[PET-OMAD-S (machine-learned potential)] alpha-GaPO4 [P3121], -1% uniaxial strain along [11-20]: E_strained − E_unstrained = 0.229 meV/atom, tension-positive uniaxial stress = -0.538 GPa
[rigid-ion Morse (force field)] ordered Ge0.25Si0.75O2 [P2/m], +1% uniaxial strain along [100]: E_strained − E_unstrained = 0.947 meV/atom, tension-positive uniaxial stress = 3.510 GPa